First-principles data

Q: What does SevenNet-l3i5 (machine-learned potential) give for ScBiO$_{2}$S (space group No. 99)?
A: The elastic constant C44 is 6.57 GPa and the Poisson's ratio (Hill average) is 0.393.